Calculated properties

Pd6CuAl2 [Fmmm, no. 69] by r2SCAN meta-GGA -> elastic constant (C11) 244 GPa, elastic constant (C12) 154 GPa, elastic constant (C13) 119 GPa, elastic constant (C22) 210 GPa, elastic constant (C23) 154 GPa, elastic constant (C33) 244 GPa
KAg3Mn(CN)6 [P312, no. 149] by r2SCAN meta-GGA -> elastic constant (C11) 23.4 GPa, elastic constant (C12) 15.4 GPa, elastic constant (C13) 37.2 GPa, elastic constant (C33) 122 GPa, elastic constant (C44) 14.3 GPa, elastic constant (C15) 4.4 GPa
Ca3Pd4Sb4 [Immm, no. 71] by r2SCAN meta-GGA -> elastic constant (C11) 135 GPa, elastic constant (C12) 54.1 GPa, elastic constant (C13) 51.1 GPa, elastic constant (C22) 154 GPa, elastic constant (C23) 54.9 GPa, elastic constant (C33) 143 GPa
BaSbF7 [P-1, no. 2] by r2SCAN meta-GGA -> elastic constant (C11) 74.2 GPa, elastic constant (C12) 19.3 GPa, elastic constant (C13) 12.2 GPa, elastic constant (C22) 60.8 GPa, elastic constant (C23) 20.4 GPa, elastic constant (C33) 44.5 GPa
Be(NH3)2F2 [P21/c] by r2SCAN+rVV10 -> elastic constant (C11) 51.9 GPa, elastic constant (C12) 12.1 GPa, elastic constant (C13) 19.9 GPa, elastic constant (C22) 32.6 GPa, elastic constant (C23) 14.3 GPa, elastic constant (C33) 75.3 GPa
C16H14CuIN2S3 [P-1, no. 2] by r2SCAN+rVV10 -> elastic constant (C44) 4.1 GPa, elastic constant (C55) 7.4 GPa, elastic constant (C66) 5.4 GPa, elastic constant (C14) -4.6 GPa, elastic constant (C15) -2.3 GPa, elastic constant (C16) -4.7 GPa
Cu2C2N3H2Br2 [C2/c, no. 15] by r2SCAN meta-GGA -> elastic constant (C44) 4.5 GPa, elastic constant (C55) 11.6 GPa, elastic constant (C66) 12.6 GPa, elastic constant (C15) -1.6 GPa, elastic constant (C25) 1.0 GPa, elastic constant (C35) 1.2 GPa
Y2RhGa3 [Cm, no. 8] by r2SCAN meta-GGA -> elastic constant (C44) 51.8 GPa, elastic constant (C55) 38.8 GPa, elastic constant (C66) 56.7 GPa, elastic constant (C15) -1.2 GPa, elastic constant (C25) 12.5 GPa, elastic constant (C35) 7.5 GPa
K3In(IO3)6 [P-1] by r2SCAN meta-GGA -> elastic constant (C11) 57.1 GPa, elastic constant (C12) 14.1 GPa, elastic constant (C13) 17.5 GPa, elastic constant (C22) 62.4 GPa, elastic constant (C23) 14.1 GPa, elastic constant (C33) 63.8 GPa
NbRuPdPt [Pmmm, no. 47] by r2SCAN meta-GGA -> elastic constant (C11) 392 GPa, elastic constant (C12) 211 GPa, elastic constant (C13) 196 GPa, elastic constant (C22) 386 GPa, elastic constant (C23) 188 GPa, elastic constant (C33) 403 GPa
Cs2Li2PaTe4 [C2/m] by r2SCAN+rVV10 -> elastic constant (C11) 46.5 GPa, elastic constant (C12) 12.5 GPa, elastic constant (C13) 17.2 GPa, elastic constant (C22) 46.8 GPa, elastic constant (C23) 17.0 GPa, elastic constant (C33) 37.2 GPa
CoFe(PO4)2 [P1, no. 1] by r2SCAN+U -> elastic constant (C45) -5.3 GPa, elastic constant (C46) 0.7 GPa, elastic constant (C56) 9.5 GPa
Mg2GeS4 [I-42m, no. 121] by r2SCAN meta-GGA -> elastic constant (C11) 55.3 GPa, elastic constant (C12) 23.7 GPa, elastic constant (C13) 32.2 GPa, elastic constant (C33) 40.8 GPa, elastic constant (C44) 24.1 GPa, elastic constant (C66) 16.6 GPa
BaSrMgSb2 [Cmc21, no. 36] by r2SCAN+rVV10 -> elastic constant (C44) 16.7 GPa, elastic constant (C55) 28.1 GPa, elastic constant (C66) 34.2 GPa
C32H30Ag2N4O8 [P-1, no. 2] by r2SCAN+rVV10 -> elastic constant (C45) 1.7 GPa, elastic constant (C46) 0.6 GPa, elastic constant (C56) -1.6 GPa
C6H6N2O3 [P-1, no. 2] by r2SCAN+rVV10 -> elastic constant (C11) 88.7 GPa, elastic constant (C12) 3.8 GPa, elastic constant (C13) 4.0 GPa, elastic constant (C22) 18.3 GPa, elastic constant (C23) 11.2 GPa, elastic constant (C33) 37.2 GPa
BaSrSn [P-62m, no. 189] by r2SCAN meta-GGA -> elastic constant (C11) 46.5 GPa, elastic constant (C12) 17.4 GPa, elastic constant (C13) 14.8 GPa, elastic constant (C33) 46.8 GPa, elastic constant (C44) 21.6 GPa
CsRuInH6 [P312] by r2SCAN meta-GGA -> elastic constant (C11) 92.0 GPa, elastic constant (C12) 47.0 GPa, elastic constant (C13) 10.5 GPa, elastic constant (C33) 59.7 GPa, elastic constant (C44) 0.9 GPa, elastic constant (C15) -1.1 GPa
Yb5Pd2 [C2/c, no. 15] by r2SCAN meta-GGA -> elastic constant (C44) 25.4 GPa, elastic constant (C55) 28.1 GPa, elastic constant (C66) 16.1 GPa, elastic constant (C15) 0.3 GPa, elastic constant (C25) -1.9 GPa, elastic constant (C35) 0.8 GPa
NdEuCuS3 [Pnma, no. 62] by r2SCAN meta-GGA -> elastic constant (C44) 46.5 GPa, elastic constant (C55) 47.3 GPa, elastic constant (C66) 35.2 GPa
Y5Mg4Ag [P4/mmm] by r2SCAN meta-GGA -> elastic constant (C11) 67.0 GPa, elastic constant (C12) 38.2 GPa, elastic constant (C13) 39.4 GPa, elastic constant (C33) 60.7 GPa, elastic constant (C44) 38.8 GPa, elastic constant (C66) 40.1 GPa
GeNTe [Cm] by r2SCAN+rVV10 -> elastic constant (C44) 4.3 GPa, elastic constant (C55) 2.0 GPa, elastic constant (C66) 20.4 GPa, elastic constant (C15) 0.8 GPa, elastic constant (C25) -0.7 GPa, elastic constant (C35) 0.3 GPa
Ba3MgGe2 [Ibam] by r2SCAN meta-GGA -> elastic constant (C44) 13.5 GPa, elastic constant (C55) 19.9 GPa, elastic constant (C66) 20.4 GPa
YBiFe6(BO3)8 [P2, no. 3] by r2SCAN+U -> elastic constant (C44) 75.0 GPa, elastic constant (C55) 57.5 GPa, elastic constant (C66) 55.6 GPa, elastic constant (C15) -32.8 GPa, elastic constant (C25) -43.3 GPa, elastic constant (C35) 1.0 GPa
Sc3Hf2N4 [C2/m, no. 12] by r2SCAN meta-GGA -> elastic constant (C11) 343 GPa, elastic constant (C12) 101 GPa, elastic constant (C13) 116 GPa, elastic constant (C22) 363 GPa, elastic constant (C23) 85.5 GPa, elastic constant (C33) 411 GPa
Co3Pd5 [P4/mmm, no. 123] by r2SCAN meta-GGA -> elastic constant (C11) 325 GPa, elastic constant (C12) 76.6 GPa, elastic constant (C13) 144 GPa, elastic constant (C33) 247 GPa, elastic constant (C44) 92.1 GPa, elastic constant (C66) 21.9 GPa
MgAg8Ga2 [C2/m, no. 12] by r2SCAN meta-GGA -> elastic constant (C44) 48.4 GPa, elastic constant (C55) 14.6 GPa, elastic constant (C66) 44.0 GPa, elastic constant (C15) -10.3 GPa, elastic constant (C25) -2.2 GPa, elastic constant (C35) 9.2 GPa
BaMgAgGa2 [Imm2] by r2SCAN meta-GGA -> elastic constant (C11) 88.1 GPa, elastic constant (C12) 16.9 GPa, elastic constant (C13) 36.9 GPa, elastic constant (C22) 93.5 GPa, elastic constant (C23) 34.6 GPa, elastic constant (C33) 72.0 GPa
ScTe5 [Cm, no. 8] by r2SCAN+rVV10 -> elastic constant (C46) 1.9 GPa
PdAl3 [P21/m, no. 11] by r2SCAN meta-GGA -> elastic constant (C44) 73.6 GPa, elastic constant (C55) 11.2 GPa, elastic constant (C66) 69.9 GPa, elastic constant (C15) 1.0 GPa, elastic constant (C25) -1.8 GPa, elastic constant (C35) -3.2 GPa
Ta3Nb4Ni6 [R-3m] by r2SCAN meta-GGA -> elastic constant (C11) 367 GPa, elastic constant (C12) 147 GPa, elastic constant (C13) 144 GPa, elastic constant (C33) 376 GPa, elastic constant (C44) 83.4 GPa, elastic constant (C14) 2.9 GPa
Mg3BiSb [P-1] by r2SCAN+rVV10 -> elastic constant (C24) 9.4 GPa, elastic constant (C25) 0.4 GPa, elastic constant (C26) 0.9 GPa, elastic constant (C34) 1.6 GPa, elastic constant (C35) 0.2 GPa, elastic constant (C36) 0.2 GPa